DFT results

Task: estimate the DFT-PBEsol result for a two-dimensional (2D) nanosheet of WMoO6 (+0.8% in-plane biaxial strain).
Answer: hole effective mass mh* harmonically averaged over directions 1.212 mₑ, E_strained − E_unstrained 1.029 meV atom⁻¹ and avg. in-plane σ2D (tension > 0) 1.730 N/m

Task: estimate the DFT-PBEsol result for chalcostibite CuSbS2 (under 4.5 GPa pressure).
Answer: hole effective mass mh* harmonically averaged over directions 2.023 mₑ